First-principles data

crystal  case  method  remark  core-level N 1s binding energy (from the vacuum level of the adsorbate-free surface, calibrated to one measured line) [eV]
dehydrated a-SiO2 surface carrying free OH groups (1.4 per nm²) alongside strained, exposed Si atoms  N atom (bonded to 2 C, and to Si of the surface) of intact adsorbed pyridine, adsorbed at a surface density of 0.69 × 10¹⁴ per cm²  HSE06 ΔSCF on r2SCAN+rVV10 geometries  its lab check passed, but had no case like this; one small patch, and a learned potential made the glass; the surface is metastable, as it has a lower form  407.09
amorphous HfO2 with a surface OH density of 6.7 nm⁻²  N atom (bonded to 2 C and Sn; accepting an H bond from O) of intact adsorbed Sn(NMe2)4, adsorbed at a surface density of 0.84 × 10¹⁴ per cm²  HSE06 ΔSCF on r2SCAN+rVV10 geometries  its lab check passed, but had no case like this; one small patch, and a learned potential made the glass; at best metastable, as a reacted form is lower; a bond of the surface opens  403.30